First-principles data

DFT (r2SCAN) predicts that diffusion of the Ge interstitial or interstitialcy along the Σ13 (510)[001] symmetric tilt grain boundary in diamond-cubic Si (Q = 0) (remark: not checked against measurements) has an activation energy for migration along [001] of 0.88 eV, an activation energy for migration along [1-50] of 1.05 eV, a lowest-direction migration energy relative to bulk of 0.42 eV and a migration barrier in the easiest direction minus the bulk's, plus the segregation energy of -1.44 eV.
r2SCAN+rVV10 gives a vacuum-separated Hf0.5Zr0.5O2 (011) slab containing 8 cation planes and constructed from the non-centrosymmetric orthorhombic structure (space group Pca2_1) (polar axis along c, alternating Hf/Zr layers, 1 OH⁻ added to the positive face and 1 H⁺ to the negative face per 1×2 cell (75 Å²)) (remark: not checked against measurements; sensitive to the arrangement of H; the k-mesh can miss a band edge) an ionization energy of the negative polar surface of 5.87 eV and an EA (negative polar face) of 2.54 eV.
DFT-PBEsol gives Ca at the coincidence interface of Cu(111) with N-terminated TiN(111) (one solute atom per 0.66 nm², matched at 4:3 surface cells, rotated by 30°, TiN strained by -2.4% and -2.4%) (remark: the same calculation in r2SCAN missed its lab check; an idealized interface, with no sites tried inside the TiN; may depend strongly on the coverage; the two sides sheared, so it depends on the coverage) an effect of solute on work of separation, per solute atom, Rice-Wang (positive = cohesion-enhancing, negative = embrittling), TiN-side fracture surface carrying the solute of -4.01 eV.
rev-vdW-DF2 gives the band of the rock of CH3 bonded to N (mixed with the antisymmetric N-C stretch of CH3 bonded to N; the 2nd highest in wavenumber of 3 such; 2 modes per cell) at the reacting site after the step SiMe3(NMe2) → SiMe3* + NMe2* on Ru(0001)-(2×2)-O (hcp hollow, 1/4 ML) (slab model with a cell area of 1.0 nm²) (remark: not checked against measurements; the product may have lower forms) an IR intensity per cell from the dynamic dipole normal to the surface of 0.6 km/mol.
LAK on r2SCAN geometries predicts that an O atom (bonded to 1 In and 3 Zn at 1.93 to 2.37 Å) in amorphous InGaZnO_x (In/Ga/Zn molar ratio 5/1/6) (pristine, quenched model 7) (remark: such values missed their lab check; a learned potential made the glass) has a nuclear quadrupole coupling constant C_Q of ¹⁷O of 2.98 MHz.
hybrid DFT (HSE06) predicts that ruthenium on the titanium site (Ru_Ti) in rutile (TiO2) (N↑ − N↓ equivalent to 1 μB at q = -1 and 0 μB at q = -2) (remark: depends on the cell's size; such barriers missed their lab check, and real ones can be far lower) has a classical electron trapping barrier from configuration-coordinate potential energy curves, defect charge -1 before capture of 0.01 eV and a Marcus activation energy for electron capture by the defect in charge state -1 of 0.01 eV.
RPBE//r2SCAN+rVV10 gives the etch step *NH + HF(g) → F (held as an anion, near the surface but with no covalent bond to it) + *NH-H (HF splitting its H-F bond) on slab of GaN(10-10) with one NH2 adsorbed at each top-layer Ga site and one H at each top-layer N site (lateral cell size: 0.99 nm²) (remark: not checked against measurements) an E_ads = E(surface + reactant) − E(surface) − E(reactant) of -0.27 eV.
transition-state theory on r2SCAN+rVV10 predicts that the reaction O-GaEt2* + H2O → O-GaEt(OH)* + C2H6 (co-reactant's ligand exchange; following O-H* + GaEt3 → O-GaEt2* + C2H6; the grafted Ga is bonded to one O and one OH of the surface) on OH-covered bixbyite In2O3(111), bridging OH site density 3.4 per nm² (1.78 nm² simulation cell) (remark: this method missed its lab check on barriers; a higher saddle may lie on the way; the barrier may be largely the molecule's release from another site) has a lg(r/s⁻¹) per free surface site, gas → TS, 1 Torr, 300 °C of 0.9, a lg(r/s⁻¹) per free surface site, gas → TS, 1 Torr, 400 °C of 1.0, a log10 of the rate constant in s⁻¹ from the adsorbed state at 100 °C of -2.8, a log10 of the rate constant in s⁻¹ from the adsorbed state at 200 °C of 0.5, a log10 of the rate constant in s⁻¹ from the adsorbed state at 300 °C of 2.7 and a log10 of the rate constant in s⁻¹ from the adsorbed state at 400 °C of 4.3.
rev-vdW-DF2 predicts that an ordered monolayer of the amine C6H7N (R-NH2 → RNH2*, R = phenyl) on bare RuAl(110) (3.99 molecules per nm², 2 per cell) (remark: this kind of calculation missed its lab check; r2SCAN+rVV10's magnetism here may be an artefact; such tilts were far too large) has an average cant angle of the tails, measured from the surface normal of 62 degrees.
r2SCAN+rVV10 predicts that GaMe3 adsorbed on bare diamond(100), with symmetric dimers (2×1) (molecular adsorption, coverage 0.99 nm⁻²) (remark: partly dissociated, with a bond stretched by over 18%; at best metastable, as a reacted form is lower in r2SCAN+rVV10) has a substrate deformation energy E_def,sub of 3.37 eV, an adsorbate distortion energy of 4.48 eV, an interaction energy of the deformed adsorbate and surface of -11.02 eV and a change in nonlocal dispersion energy on adsorption of -0.60 eV.
DFT (r2SCAN) gives a Zn atom (bonded to 4 O; 3.65 Å from the defect) at interstitial H (charge -1; as H on metal; nearest metals Zn at 1.7 Å, Ga at 1.7 Å, Ga at 2.8 Å, Ga at 3.0 Å and Ga at 3.4 Å) in amorphous Ga-Zn oxide (Ga:Zn = 2:1) (remark: not checked against measurements; a learned potential made the glass; usually not the lowest form at this charge; without the cell's charged background, about 0.2 eV higher per unit of positive charge; with the core hole its sign may differ) an initial-state Zn 1s core-level binding energy shift relative to the Zn average in the defect-free film of 0.28 eV and an initial-state Zn 1s core-level binding energy shift relative to the same atom in the defect-free structure of -0.11 eV.
HSE06 on r2SCAN+rVV10 geometries predicts that Ce-substituted wurtzite Zn0.67Mg0.33O (cation-site fraction 4.17%) with compensating cation vacancies (cation-site fraction 4.17%) (no applied stress, one quasirandom Zn28Mg16Ce2O48 supercell, single-domain homogeneous reversal by way of the h-BN-type structure) has a calculated electronic band gap (at the transition state) of 3.12 eV.